DFT results

compound  space group  case  functional  remark  result
rutile cell of 8 TiO₂ formula units with 2 Ti replaced with Al and 1 O atom removed  -  film orientation: (110), biaxial strain: 0%, space group: Cm, configuration: lowest in energy found, axes: ideal rutile cell with a ≤ b  LDA  not checked against measurements; undoped rutile TiO2 comes out much too soft; includes local shifts around the defects  mean polar displacement of Ti along a 0.033 Å; mean polar displacement of Ti along b 0.033 Å; mean polar displacement of Ti along c 0.041 Å; ionic polarization from formal charges 11.5 μC/cm²
Si  -  Re interstitial, charge +1, atom: Re with 10 Si at 2.43 to 2.74 Å, part of the defect  r2SCAN ΔSCF  such values missed their lab check, which had only other elements; one k-point can split like atoms by about 0.3 eV; the frozen core may make Re's shifts too large  core-level Re 4f binding-energy shift (relative to Re on Si's site at charge -1) 1.88 eV; initial-state part of the Re 4f shift (relative to Re on Si's site at charge -1) 1.90 eV; final-state (screening) part of the Re 4f shift (relative to Re on Si's site at charge -1) -0.02 eV
amorphous InGaZnO4  -  In atom (bonded to 6 O at 2.04 to 2.45 Å), defect-free, quenched sample 4  LAK on r2SCAN geometries  such values missed their lab check, which had only other elements; a learned potential made the glass  quadrupole coupling C_Q of ¹¹⁵In 73 MHz
α-cristobalite SiO2(101) with 4.9 single silanols per nm²  -  O atom (in H5HfO3Si; bonded to H and Hf; accepting an H bond from O; one of 2 alike) of the adsorbed product of the step Hf-O-H* + SiH3(NiPr2) → Hf-O-SiH3* + HNiPr2 (earlier: HfCl4 binds at O-H and loses Cl as HCl, then H2O replaces the grafted group's Cl with OH, releasing HCl (three times)), coverage 0.61 per nm²  r2SCAN on r2SCAN+rVV10 geometries  the product may have lower forms  Bader charge of O (ground state) -1.30 e; Bader charge of O (with the core hole, counting its charge) -0.92 e; adsorbate's gain of Bader electrons with the core hole (which overstates the charge transfer) 0.16; range of the initial-state O 1s shifts over the like atoms (highest less lowest) 0.07 eV
uncharged aqueous species [Mn(C₆H₄O₂)(H₂O)₄]  -  octahedral, sextet, ligand bound by 2 phenolic O; ligand, in any protonation state: catecholate  B3LYP-D4/C-PCM with 12 explicit outer waters  -  mean bond length from Mn to the ligand's phenolic O 2.152 Å; mean bond length from Mn to water 2.251 Å; number of hydrogen bonds donated to the outer waters 7; number of hydrogen bonds accepted from the outer waters 5
O vacancy in the vicinity of the a-InGaZnO₄/a-Al₂O₃ interface  -  d = 6.4 Å from interface 1 into a-InGaZnO₄, first shell 2 In / 2 Zn  HSE06  one site in one model; this method missed its lab check  isotropic In-115 hyperfine coupling of the atom with the most spin (charge state +1) 2076.7 MHz
Ru  P63/mmc  in tension along [10-10], other stresses relaxed  r²SCAN  -  strain energy (at 1% tensile strain) 2.0 meV/atom; strain energy (at 2.5% tensile strain) 12.5 meV/atom; strain energy (at 5% tensile strain) 47.5 meV/atom; strain energy (at 7.5% tensile strain) 100.4 meV/atom; strain energy (at 10% tensile strain) 166.3 meV/atom; strain energy (at 12.5% tensile strain) 241.2 meV/atom
BPSG with an atomic ratio B:P:Si = 3:2:14 (modeled as Si₂₈B₆P₄O₇₅)  -  reaction Si-O + H2O → Si-OH + H-O of one molecule with one Si-O bond, for the bond that gave the lowest TS in the search  rev-vdW-DF2 on r2SCAN+rVV10 geometries  barely checked against measurements; the glass is a bond-switching model; probably about 0.2 eV too low, to judge by coupled cluster on molecules; the molecule may have easier ways to react  activation barrier (from the molecule's lowest state beside the bond) 1.24 eV
amorphous In2O3  -  O atom (neighbours In at 2.05 Å (which has 4 O), In at 2.14 Å (4 O), In at 2.24 Å (6 O), In at 2.51 Å (6 O); 1.92 Å from the defect) at an O vacancy holding one H (charge -1; as H on metal; the missing O was bonded to 3 In; nearest metals In at 1.8 Å, In at 1.9 Å, In at 2.2 Å, In at 3.5 Å and In at 3.5 Å)  r2SCAN ΔSCF  not checked against measurements; a learned potential made the glass; it may ionize in a larger cell; metals trap two of the electrons, and in HSE06 such forms are almost never as stable as charge +1; without the cell's charged background, about 0.2 eV higher per unit of positive charge  core-level O 1s binding-energy shift (relative to its element's mean in the defect-free film) -0.29 eV
ZnEt2 adsorbed on bare CoSi2(111), ending in a Si-Co-Si trilayer  -  coverage 0.91 per nm², reacted: split into ZnC2H5 (on Co and Si) and C2H5 (on Si), 1 Zn-C bond opened  rev-vdW-DF2  -  shortest bond from adsorbate C to surface Si 1.92 Å
hydroxylated α-Al₂O₃ (0001) facet with bridge-bonded OH at a surface concentration of 15.3/nm²  -  O atom (in a molecule with no bond to the surface; bonded to C; accepting 2 H bonds from O) of intact adsorbed acetylacetone (enol), surface coverage 0.73 nm⁻²  HSE06 ΔSCF on r2SCAN+rVV10 geometries  less sure, as electrons probably drifted into a level that the hole pulls down  core-level O 1s binding energy (from the vacuum level of the adsorbate-free surface, calibrated to one measured line) 536.43 eV; core-level O 1s binding-energy shift (relative to the substrate's own line) 2.28 eV
clean W(110)  -  ordered monolayer of the phosphonic acid C2H7O3P (R-PO(OH)2 → RPO3H* + ½ H2, R = ethyl), molecular coverage 3.54 nm⁻², 1 per periodic cell  rev-vdW-DF2  not checked against measurements  reaction energy per molecule (from the uncoated surface and the gas, negative if favourable) -2.81 eV; reaction energy per area (from the uncoated surface and the gas, negative if favourable) -10.0 eV/nm²; work function of the uncoated surface 5.06 eV
bare Ge(100) slab with p(2×2) dimer buckling  -  surface Ge atom (bonded to 3 Ge, and to N of the adsorbate; 0.6 Å below the adsorbate-free surface's top heavy atom) beside reacted NF3 (split into F2N (on Ge) and F (on Ge)), surface coverage 0.78 nm⁻²  r2SCAN ΔSCF on r2SCAN+rVV10 geometries  a 3p hole stands in for the 3d one; other products may be lower  core-level Ge 3d5/2 binding energy (from the vacuum level of the adsorbate-free surface, calibrated to one measured line) 34.07 eV; core-level Ge 3d5/2 binding-energy shift (relative to the substrate's own line) 0.27 eV; initial-state part of the Ge 3d5/2 shift (relative to the substrate's own line) 0.10 eV; final-state (screening) part of the Ge 3d5/2 shift (relative to the substrate's own line) 0.17 eV
N substituting for O at the 180° domain wall on (100) in ferroelectric orthorhombic (Pca2_1) HfO₂  -  with the tetragonal pattern reversed and the polar layers in register, charge -1, defect at (0.25, 0.75, 0.25) of the non-polar parent's cell, 3-fold O site, one defect per 51 Å² of wall, wall moving with oxygen crossing the cation plane  PBEsol on r2SCAN+rVV10 geometries  not checked against measurements  barrier for the same area of wall without the defect 0.103 eV
Mo/N-terminated β-Mo₂N(001) with an adsorbed layer of OH  -  simulation cell of 1.08 nm² in the surface plane  rev-vdW-DF2  -  work function (12.0 per nm²) 5.21 eV; mean Bader charge per adsorbate (12.0 per nm²) -0.50 e; work function (13.0 per nm²) 4.56 eV; mean Bader charge per adsorbate (13.0 per nm²) -0.52 e; work function (14.8 per nm²) 5.17 eV; mean Bader charge per adsorbate (14.8 per nm²) -0.50 e
gaseous GeF2(NH2)2  -  name: diaminodifluorogermane  ωB97X-D3(BJ)  -  zero-point energy 1.557 eV